Relaxed structures from a DFT study of the etch step (*Si)Si(OH)3 + H2O2(g) → *Si(OH) + Si(OH)4(g) (H2O2 breaking the last Si-Si back bond; once the site has reacted with 2 H2O) on Si(110), with one H on each top Si atom

They can include metastable forms, forms that only their symmetry keeps from distorting, and reference structures, such as a clean host or a free molecule. Many lattices were held, and may come from another functional. Learned potentials proposed many of the starting structures, and made any amorphous part.

A slab (30 H, 5 O and 60 Si atoms), relaxed in r2SCAN+rVV10 with the first 24 atoms held:
95
Lattice="11.531 0 0 0 10.8715 0 0 0 27.5" pbc="T T F"
H 0 0.874 6
H 3.844 0.874 6
H 7.687 0.874 6
H 1.922 3.203 6
H 5.766 3.203 6
H 9.609 3.203 6
H 0 6.309 6
H 3.844 6.309 6
H 7.687 6.309 6
H 1.922 8.639 6
H 5.766 8.639 6
H 9.609 8.639 6
Si 0 0 7.214
Si 3.844 0 7.214
Si 7.687 0 7.214
Si 1.922 4.077 7.214
Si 5.766 4.077 7.214
Si 9.609 4.077 7.214
Si 0 5.436 7.214
Si 3.844 5.436 7.214
Si 7.687 5.436 7.214
Si 1.922 9.513 7.214
Si 5.766 9.513 7.214
Si 9.609 9.513 7.214
Si 0.011 1.393 9.097
Si 3.858 1.364 9.134
Si 7.669 1.37 9.124
Si 1.944 2.719 9.119
Si 9.598 2.709 9.11
Si 0.003 6.79 9.114
Si 3.855 6.773 9.145
Si 7.67 6.784 9.12
Si 1.93 8.143 9.118
Si 9.605 8.143 9.107
Si 5.758 8.155 9.127
Si 5.763 2.745 9.202
Si 9.63 9.592 10.947
Si 7.672 0.017 11.038
Si 0.015 0.058 11.004
Si 9.596 4.055 11.024
Si 0.01 5.371 10.983
Si 7.677 5.412 11.031
Si 1.91 9.547 10.998
Si 5.752 9.532 11.034
Si 3.836 0.019 11.061
Si 1.943 4.041 11.057
Si 3.853 5.41 11.081
Si 5.763 4.037 11.239
Si 0.003 6.768 12.827
Si 7.77 6.928 12.795
Si 9.704 8.184 12.768
Si 9.584 2.704 12.949
Si 3.828 6.844 12.93
Si 1.887 8.15 12.861
Si 5.783 8.167 12.934
Si 7.695 1.3 13.014
Si 11.528 1.382 12.952
Si 1.932 2.723 13.016
Si 3.824 1.296 13.051
Si 5.757 2.632 13.258
H 6.482 4.943 14.372
Si 7.762 5.618 14.671
Si 9.7 9.375 14.732
Si 9.546 4.136 14.801
Si 11.439 5.488 14.764
Si 1.843 9.429 14.803
Si 7.81 10.695 14.844
Si 11.517 10.835 14.811
Si 1.807 4.156 14.883
Si 5.813 9.451 14.896
Si 3.802 10.667 14.884
Si 3.475 5.793 14.989
H 4.789 5.344 15.493
Si 5.581 2.876 15.696
H 7.6 6.402 15.93
H 9.744 8.46 15.913
H 11.432 6.379 15.964
H 3.046 6.834 15.96
H 1.718 8.576 16.018
H 8.212 0.541 16.079
H 11.478 0.783 16.064
O 3.996 3.024 16.09
H 9.51 3.343 16.07
H 1.57 3.386 16.134
H 5.81 8.515 16.062
H 3.644 0.498 16.191
O 6.055 1.447 16.305
H 3.635 2.211 16.468
O 6.449 3.931 16.64
H 6.124 4.838 16.671
H 6.771 1.491 16.979
H 8.928 1.848 17.716
O 8.065 1.75 18.148
H 7.383 3.504 18.141
O 7.925 3.034 18.81

A slab (30 H, 5 O and 60 Si atoms), relaxed in r2SCAN+rVV10 with the first 24 atoms held:
95
Lattice="11.531 0 0 0 10.8715 0 0 0 27.5" pbc="T T F"
H 0 0.874 6
H 3.844 0.874 6
H 7.687 0.874 6
H 1.922 3.203 6
H 5.766 3.203 6
H 9.609 3.203 6
H 0 6.309 6
H 3.844 6.309 6
H 7.687 6.309 6
H 1.922 8.639 6
H 5.766 8.639 6
H 9.609 8.639 6
Si 0 0 7.214
Si 3.844 0 7.214
Si 7.687 0 7.214
Si 1.922 4.077 7.214
Si 5.766 4.077 7.214
Si 9.609 4.077 7.214
Si 0 5.436 7.214
Si 3.844 5.436 7.214
Si 7.687 5.436 7.214
Si 1.922 9.513 7.214
Si 5.766 9.513 7.214
Si 9.609 9.513 7.214
Si 0 1.369 9.119
Si 3.842 1.357 9.124
Si 7.688 1.358 9.124
Si 1.925 2.722 9.126
Si 5.765 2.711 9.112
Si 9.606 2.722 9.128
Si -0.001 6.792 9.126
Si 3.842 6.794 9.138
Si 7.688 6.793 9.138
Si 5.765 8.146 9.122
Si 1.918 8.15 9.125
Si 9.611 8.151 9.125
Si 0 0.018 11.036
Si 1.929 4.089 11.037
Si 5.765 4.078 11.013
Si 9.603 4.089 11.041
Si 0.001 5.438 11.048
Si 1.906 9.512 11.038
Si 5.764 9.497 11.041
Si 9.624 9.515 11.036
Si 3.84 10.847 11.025
Si 7.688 10.85 11.027
Si 3.848 5.443 11.071
Si 7.682 5.442 11.069
Si 3.846 1.332 12.932
Si 7.684 1.345 12.931
Si 11.53 1.407 12.935
Si 1.949 2.719 12.938
Si 5.758 2.692 12.89
Si 9.584 2.727 12.95
Si 0.003 6.785 12.977
Si 3.842 6.804 13.001
Si 7.687 6.807 12.994
Si 1.915 8.164 12.963
Si 5.764 8.16 12.98
Si 9.618 8.159 12.955
O 5.746 3.754 14.152
Si 0.001 0.057 14.836
Si 7.701 10.849 14.839
Si 1.942 4.06 14.856
Si 9.595 4.062 14.875
Si 0.004 5.367 14.86
Si 5.761 9.533 14.885
Si 1.894 9.559 14.859
Si 9.645 9.55 14.85
Si 3.833 10.867 14.862
H 5.777 3.391 15.065
Si 3.558 5.734 15.078
Si 7.982 5.741 15.067
H 4.796 5.391 15.805
H 6.754 5.382 15.8
H 2.873 6.754 15.923
H 8.663 6.768 15.908
H 7.756 0.844 16.067
H 3.822 0.883 16.066
H 11.52 0.913 16.061
H 1.894 3.163 16.057
H 9.608 3.186 16.087
H 0.02 6.217 16.089
H 1.837 8.743 16.107
H 5.772 8.653 16.096
H 9.692 8.741 16.102
O 5.912 2.728 16.649
H 6.623 2.071 16.651
H 3.301 3.122 17.475
O 3.87 3.678 18.015
Si 5.449 3.313 18.116
H 5.932 5.492 18.179
O 6.22 4.665 18.575
O 5.853 2.138 19.161
H 5.916 2.366 20.091

A slab (30 H, 5 O and 60 Si atoms), relaxed in r2SCAN+rVV10 with the first 24 atoms held:
95
Lattice="11.531 0 0 0 10.8715 0 0 0 27.5" pbc="T T F"
H 0 0.874 6
H 3.844 0.874 6
H 7.687 0.874 6
H 1.922 3.203 6
H 5.766 3.203 6
H 9.609 3.203 6
H 0 6.309 6
H 3.844 6.309 6
H 7.687 6.309 6
H 1.922 8.639 6
H 5.766 8.639 6
H 9.609 8.639 6
Si 0 0 7.214
Si 3.844 0 7.214
Si 7.687 0 7.214
Si 1.922 4.077 7.214
Si 5.766 4.077 7.214
Si 9.609 4.077 7.214
Si 0 5.436 7.214
Si 3.844 5.436 7.214
Si 7.687 5.436 7.214
Si 1.922 9.513 7.214
Si 5.766 9.513 7.214
Si 9.609 9.513 7.214
Si 0.012 1.393 9.096
Si 3.857 1.364 9.133
Si 7.669 1.37 9.124
Si 1.944 2.72 9.119
Si 9.598 2.709 9.11
Si 0.003 6.79 9.113
Si 3.854 6.772 9.146
Si 7.669 6.785 9.12
Si 1.929 8.143 9.118
Si 9.604 8.143 9.107
Si 5.757 8.155 9.127
Si 5.763 2.745 9.202
Si 9.63 9.592 10.947
Si 7.671 0.016 11.037
Si 0.014 0.058 11.004
Si 9.595 4.057 11.022
Si 0.01 5.372 10.983
Si 7.676 5.413 11.031
Si 1.908 9.547 10.998
Si 5.751 9.531 11.032
Si 3.835 0.019 11.06
Si 1.942 4.041 11.058
Si 3.852 5.411 11.083
Si 5.763 4.037 11.239
Si 0 6.769 12.828
Si 7.766 6.93 12.796
Si 9.701 8.184 12.768
Si 9.582 2.705 12.947
Si 3.825 6.844 12.932
Si 1.885 8.151 12.863
Si 5.778 8.169 12.934
Si 3.825 1.296 13.049
Si 7.695 1.298 13.012
Si 11.526 1.383 12.951
Si 1.932 2.722 13.016
Si 5.759 2.631 13.257
H 6.472 4.956 14.379
Si 7.758 5.62 14.673
Si 9.699 9.376 14.733
Si 9.54 4.135 14.799
Si 11.435 5.486 14.763
Si 1.84 9.433 14.804
Si 7.808 10.693 14.844
Si 11.514 10.839 14.81
Si 1.805 4.157 14.883
Si 5.809 9.452 14.896
Si 3.8 10.671 14.884
Si 3.465 5.803 14.995
H 4.775 5.378 15.527
Si 5.58 2.876 15.695
H 7.605 6.404 15.934
H 3.006 6.847 15.948
H 9.745 8.461 15.914
H 11.429 6.377 15.963
H 1.712 8.585 16.021
H 8.203 0.54 16.079
H 11.472 0.787 16.063
O 3.992 3.031 16.071
H 9.504 3.342 16.067
H 1.563 3.386 16.134
H 5.806 8.515 16.061
H 3.642 0.505 16.189
O 6.047 1.452 16.322
H 3.629 2.237 16.485
O 6.443 3.937 16.638
H 6.117 4.843 16.664
H 6.774 1.502 16.983
H 8.959 1.843 17.698
O 8.097 1.775 18.136
H 7.431 3.534 18.109
O 7.992 3.077 18.77

A slab (30 H, 5 O and 60 Si atoms), relaxed in r2SCAN+rVV10 with the first 24 atoms held:
95
Lattice="11.531 0 0 0 10.8715 0 0 0 27.5" pbc="T T F"
H 0 0.874 6
H 3.844 0.874 6
H 7.687 0.874 6
H 1.922 3.203 6
H 5.766 3.203 6
H 9.609 3.203 6
H 0 6.309 6
H 3.844 6.309 6
H 7.687 6.309 6
H 1.922 8.639 6
H 5.766 8.639 6
H 9.609 8.639 6
Si 0 0 7.214
Si 3.844 0 7.214
Si 7.687 0 7.214
Si 1.922 4.077 7.214
Si 5.766 4.077 7.214
Si 9.609 4.077 7.214
Si 0 5.436 7.214
Si 3.844 5.436 7.214
Si 7.687 5.436 7.214
Si 1.922 9.513 7.214
Si 5.766 9.513 7.214
Si 9.609 9.513 7.214
Si 0.009 1.392 9.099
Si 3.855 1.37 9.125
Si 7.672 1.372 9.115
Si 1.94 2.724 9.123
Si 9.599 2.712 9.109
Si 0.004 6.789 9.111
Si 7.669 6.783 9.127
Si 1.93 8.141 9.119
Si 9.608 8.139 9.109
Si 5.757 8.151 9.122
Si 5.764 2.747 9.206
Si 3.856 6.769 9.151
Si 3.832 0.012 11.035
Si 0.01 0.059 11.011
Si 9.59 4.067 11.016
Si 0.003 5.385 10.988
Si 1.903 9.546 10.998
Si 5.752 9.529 11.023
Si 9.634 9.571 10.963
Si 7.682 10.867 11.004
Si 1.939 4.057 11.058
Si 3.858 5.413 11.097
Si 7.675 5.426 11.051
Si 5.771 4.035 11.25
Si 11.524 6.778 12.84
Si 9.678 8.184 12.812
Si 11.53 1.413 12.942
Si 9.579 2.72 12.936
Si 3.833 6.849 12.949
Si 7.756 6.9 12.861
Si 1.883 8.148 12.864
Si 5.784 8.17 12.926
Si 3.818 1.301 13.007
Si 7.722 1.271 12.962
Si 1.943 2.747 13.018
Si 5.787 2.567 13.239
H 6.375 4.954 14.422
Si 11.5 0.011 14.804
Si 9.521 4.149 14.789
Si 11.431 5.48 14.764
Si 7.677 5.58 14.755
Si 1.795 9.446 14.794
Si 9.691 9.41 14.771
Si 3.756 10.67 14.816
Si 7.797 10.727 14.832
Si 1.837 4.192 14.885
Si 5.793 9.475 14.872
Si 3.451 5.895 15.053
Si 5.737 2.801 15.673
H 4.714 5.654 15.784
H 2.774 6.968 15.829
H 8.094 0.708 16.013
O 4.183 3.218 15.975
H 9.584 3.324 16.034
H 7.573 6.399 15.989
H 11.413 6.374 15.963
H 9.751 8.514 15.963
H 1.666 8.654 16.047
H 3.571 0.584 16.085
H 11.495 0.826 16.06
H 1.66 3.397 16.136
H 5.782 8.566 16.06
O 6.828 3.728 16.448
H 5.058 0.884 16.549
O 5.895 1.376 16.526
H 3.95 3.363 16.899
H 7.389 3.264 17.115
H 9.092 1.894 17.752
H 6.926 1.134 17.978
O 8.36 2.337 18.209
O 7.592 1.206 18.697

A slab (30 H, 5 O and 60 Si atoms), relaxed in r2SCAN+rVV10 with the first 24 atoms held:
95
Lattice="11.531 0 0 0 10.8715 0 0 0 27.5" pbc="T T F"
H 0 0.874 6
H 3.844 0.874 6
H 7.687 0.874 6
H 1.922 3.203 6
H 5.766 3.203 6
H 9.609 3.203 6
H 0 6.309 6
H 3.844 6.309 6
H 7.687 6.309 6
H 1.922 8.639 6
H 5.766 8.639 6
H 9.609 8.639 6
Si 0 0 7.214
Si 3.844 0 7.214
Si 7.687 0 7.214
Si 1.922 4.077 7.214
Si 5.766 4.077 7.214
Si 9.609 4.077 7.214
Si 0 5.436 7.214
Si 3.844 5.436 7.214
Si 7.687 5.436 7.214
Si 1.922 9.513 7.214
Si 5.766 9.513 7.214
Si 9.609 9.513 7.214
Si 0.011 1.393 9.097
Si 3.857 1.365 9.132
Si 7.67 1.369 9.126
Si 1.943 2.72 9.119
Si 9.598 2.709 9.111
Si 0.002 6.79 9.113
Si 3.854 6.773 9.145
Si 7.67 6.784 9.121
Si 1.929 8.142 9.117
Si 9.604 8.144 9.109
Si 5.758 8.155 9.127
Si 5.763 2.744 9.201
Si 7.673 0.019 11.042
Si 0.014 0.056 11.005
Si 9.595 4.056 11.025
Si 0.008 5.373 10.983
Si 7.677 5.415 11.033
Si 1.909 9.545 10.996
Si 5.753 9.532 11.033
Si 9.629 9.591 10.951
Si 3.835 0.015 11.054
Si 1.942 4.044 11.057
Si 3.853 5.411 11.081
Si 5.763 4.038 11.236
Si 11.53 6.772 12.826
Si 7.765 6.932 12.8
Si 9.698 8.19 12.779
Si 3.83 6.844 12.932
Si 1.887 8.145 12.857
Si 5.779 8.173 12.937
Si 3.82 1.291 13.041
Si 7.697 1.299 13.021
Si 11.527 1.38 12.953
Si 1.931 2.721 13.012
Si 9.585 2.706 12.951
Si 5.752 2.625 13.249
H 6.5 4.91 14.363
Si 7.768 5.606 14.666
Si 9.697 9.386 14.745
Si 9.559 4.134 14.804
Si 11.449 5.489 14.76
Si 1.84 9.425 14.795
Si 11.521 10.837 14.815
Si 1.818 4.159 14.878
Si 5.811 9.46 14.899
Si 3.793 10.67 14.879
Si 7.81 10.711 14.868
Si 3.494 5.791 14.993
H 4.81 5.349 15.502
Si 5.573 2.86 15.681
H 7.58 6.373 15.934
H 9.745 8.464 15.921
H 11.446 6.379 15.961
H 3.055 6.829 15.963
H 1.721 8.572 16.012
H 8.202 0.574 16.098
H 11.501 0.786 16.066
O 4.006 3.064 16.121
H 9.523 3.34 16.07
H 1.57 3.385 16.125
H 5.8 8.52 16.062
H 3.603 0.518 16.172
O 5.995 1.4 16.268
H 3.622 2.253 16.48
O 6.509 3.859 16.623
H 6.236 4.78 16.699
H 6.655 1.414 16.992
H 7.558 2.974 17.832
O 7.816 2.122 18.248
O 6.922 2.122 19.399
H 7.572 2.179 20.112

A slab (30 H, 5 O and 60 Si atoms), relaxed in r2SCAN+rVV10 with the first 24 atoms held:
95
Lattice="11.531 0 0 0 10.8715 0 0 0 27.5" pbc="T T F"
H 0 0.874 6
H 3.844 0.874 6
H 7.687 0.874 6
H 1.922 3.203 6
H 5.766 3.203 6
H 9.609 3.203 6
H 0 6.309 6
H 3.844 6.309 6
H 7.687 6.309 6
H 1.922 8.639 6
H 5.766 8.639 6
H 9.609 8.639 6
Si 0 0 7.214
Si 3.844 0 7.214
Si 7.687 0 7.214
Si 1.922 4.077 7.214
Si 5.766 4.077 7.214
Si 9.609 4.077 7.214
Si 0 5.436 7.214
Si 3.844 5.436 7.214
Si 7.687 5.436 7.214
Si 1.922 9.513 7.214
Si 5.766 9.513 7.214
Si 9.609 9.513 7.214
Si 0.011 1.393 9.097
Si 3.856 1.364 9.133
Si 7.669 1.37 9.124
Si 1.943 2.72 9.12
Si 9.598 2.709 9.11
Si 0.002 6.79 9.113
Si 3.854 6.773 9.145
Si 7.669 6.784 9.12
Si 1.929 8.143 9.118
Si 9.603 8.143 9.108
Si 5.757 8.155 9.127
Si 5.762 2.744 9.201
Si 7.67 0.016 11.037
Si 0.011 0.057 11.004
Si 9.593 4.057 11.023
Si 0.007 5.373 10.984
Si 7.674 5.414 11.031
Si 1.907 9.546 10.997
Si 5.75 9.531 11.034
Si 9.627 9.59 10.95
Si 3.833 0.017 11.058
Si 1.94 4.043 11.058
Si 3.852 5.411 11.082
Si 5.761 4.037 11.237
Si 11.527 6.77 12.828
Si 7.761 6.929 12.799
Si 9.695 8.186 12.776
Si 11.524 1.383 12.949
Si 9.581 2.706 12.948
Si 3.824 6.844 12.932
Si 1.882 8.147 12.858
Si 5.776 8.171 12.938
Si 3.819 1.294 13.045
Si 7.694 1.3 13.011
Si 1.929 2.723 13.015
Si 5.754 2.628 13.253
H 6.484 4.926 14.376
Si 7.76 5.611 14.67
Si 9.694 9.383 14.739
Si 9.547 4.133 14.803
Si 11.438 5.487 14.762
Si 1.836 9.428 14.797
Si 11.516 10.838 14.808
Si 1.807 4.158 14.883
Si 5.807 9.458 14.899
Si 3.792 10.669 14.881
Si 7.804 10.705 14.85
Si 3.474 5.798 14.993
H 4.787 5.363 15.512
Si 5.571 2.866 15.688
H 7.586 6.39 15.932
H 9.739 8.472 15.922
H 11.432 6.377 15.963
H 3.028 6.841 15.955
H 1.71 8.58 16.015
H 8.206 0.573 16.074
H 11.49 0.786 16.06
O 3.987 3.039 16.079
H 9.51 3.338 16.07
H 1.556 3.389 16.133
H 5.803 8.522 16.066
H 3.618 0.506 16.182
O 6.019 1.427 16.295
H 3.614 2.235 16.464
O 6.454 3.901 16.642
H 6.167 4.822 16.655
H 6.696 1.456 17.009
H 8.8 1.758 17.883
H 7.264 3.433 18.204
O 7.908 1.665 18.254
O 7.731 2.945 18.915

A slab (26 H, 1 O and 59 Si atoms), relaxed in r2SCAN+rVV10 with the first 24 atoms held:
86
Lattice="11.531 0 0 0 10.8715 0 0 0 27.5" pbc="T T F"
H 0 0.874 6
H 3.844 0.874 6
H 7.687 0.874 6
H 1.922 3.203 6
H 5.766 3.203 6
H 9.609 3.203 6
H 0 6.309 6
H 3.844 6.309 6
H 7.687 6.309 6
H 1.922 8.639 6
H 5.766 8.639 6
H 9.609 8.639 6
Si 0 0 7.214
Si 3.844 0 7.214
Si 7.687 0 7.214
Si 1.922 4.077 7.214
Si 5.766 4.077 7.214
Si 9.609 4.077 7.214
Si 0 5.436 7.214
Si 3.844 5.436 7.214
Si 7.687 5.436 7.214
Si 1.922 9.513 7.214
Si 5.766 9.513 7.214
Si 9.609 9.513 7.214
Si 0.002 1.371 9.118
Si 3.845 1.362 9.118
Si 7.687 1.362 9.124
Si 1.926 2.724 9.127
Si 5.767 2.721 9.133
Si 9.607 2.723 9.126
Si 3.844 6.791 9.138
Si 7.687 6.792 9.135
Si 11.528 6.791 9.122
Si 1.916 8.142 9.118
Si 5.767 8.145 9.121
Si 9.61 8.151 9.125
Si 0.002 0.019 11.033
Si 1.929 4.088 11.041
Si 9.608 4.091 11.038
Si 0.004 5.442 11.046
Si 1.901 9.503 11.025
Si 5.768 9.499 11.036
Si 9.622 9.522 11.033
Si 3.831 10.829 10.997
Si 7.688 10.861 11.029
Si 5.764 4.075 11.064
Si 3.849 5.443 11.072
Si 7.685 5.439 11.065
Si 3.815 1.293 12.9
Si 7.685 1.343 12.944
Si 0.002 1.401 12.938
Si 5.721 2.632 12.928
Si 1.949 2.722 12.946
Si 9.589 2.722 12.94
Si 0.011 6.796 12.969
Si 3.847 6.811 12.994
Si 7.701 6.831 12.968
Si 1.922 8.174 12.96
Si 5.766 8.169 12.978
Si 9.632 8.18 12.959
O 5.466 3.398 14.376
Si 0 0.053 14.842
H 6.144 3.972 14.76
Si 0.034 5.38 14.849
Si 3.836 0.001 14.858
Si 7.69 0.001 14.87
Si 1.962 4.058 14.873
Si 9.64 4.066 14.856
Si 5.763 9.539 14.881
Si 1.898 9.563 14.862
Si 9.631 9.564 14.863
Si 8.004 5.718 15.011
Si 3.557 5.746 15.072
H 6.743 5.202 15.611
H 4.786 5.412 15.819
H 2.874 6.785 15.895
H 3.838 0.915 16.037
H 8.479 6.718 16.005
H 0 0.921 16.059
H 7.692 0.894 16.069
H 1.927 3.19 16.088
H 9.618 3.213 16.082
H 0.011 6.235 16.075
H 1.83 8.737 16.101
H 5.763 8.655 16.087
H 9.685 8.721 16.093

A slab (26 H, 1 O and 59 Si atoms), relaxed in r2SCAN+rVV10 with the first 24 atoms held:
86
Lattice="11.531 0 0 0 10.8715 0 0 0 27.5" pbc="T T F"
H 0 0.874 6
H 3.844 0.874 6
H 7.687 0.874 6
H 1.922 3.203 6
H 5.766 3.203 6
H 9.609 3.203 6
H 0 6.309 6
H 3.844 6.309 6
H 7.687 6.309 6
H 1.922 8.639 6
H 5.766 8.639 6
H 9.609 8.639 6
Si 0 0 7.214
Si 3.844 0 7.214
Si 7.687 0 7.214
Si 1.922 4.077 7.214
Si 5.766 4.077 7.214
Si 9.609 4.077 7.214
Si 0 5.436 7.214
Si 3.844 5.436 7.214
Si 7.687 5.436 7.214
Si 1.922 9.513 7.214
Si 5.766 9.513 7.214
Si 9.609 9.513 7.214
Si 0 1.368 9.119
Si 3.842 1.359 9.121
Si 7.689 1.359 9.121
Si 1.923 2.723 9.127
Si 5.765 2.714 9.12
Si 9.607 2.723 9.127
Si 0 6.791 9.124
Si 3.842 6.792 9.138
Si 7.688 6.792 9.137
Si 1.918 8.148 9.123
Si 5.765 8.144 9.12
Si 9.613 8.148 9.123
Si 0 0.016 11.035
Si 1.926 4.09 11.04
Si 5.765 4.083 11.031
Si 9.605 4.09 11.039
Si 0 5.444 11.049
Si 1.906 9.51 11.036
Si 5.765 9.494 11.036
Si 9.625 9.509 11.035
Si 3.839 10.842 11.014
Si 7.692 10.842 11.014
Si 3.845 5.444 11.072
Si 7.686 5.443 11.071
Si 3.836 1.325 12.918
Si 7.695 1.326 12.917
Si 0 1.405 12.935
Si 1.947 2.724 12.944
Si 5.766 2.652 12.881
Si 9.585 2.725 12.943
Si -0.001 6.795 12.977
Si 3.843 6.807 12.999
Si 7.687 6.807 12.998
Si 1.917 8.169 12.967
Si 5.765 8.158 12.974
Si 9.613 8.17 12.966
O 5.765 3.663 14.208
Si -0.001 0.061 14.839
Si 3.842 0 14.854
Si 7.687 0.001 14.853
Si 1.934 4.061 14.867
Si 9.597 4.061 14.866
Si -0.001 5.371 14.852
Si 5.765 9.532 14.872
Si 1.896 9.569 14.863
Si 9.633 9.57 14.863
H 5.778 3.25 15.078
Si 3.552 5.731 15.071
Si 7.978 5.731 15.069
H 4.774 5.354 15.808
H 6.755 5.35 15.804
H 2.881 6.761 15.915
H 8.646 6.759 15.918
H 3.861 0.91 16.043
H 7.669 0.911 16.042
H -0.001 0.926 16.058
H 1.914 3.185 16.077
H 9.616 3.185 16.077
H 11.53 6.225 16.079
H 5.765 8.657 16.085
H 9.684 8.75 16.107
H 1.843 8.751 16.108
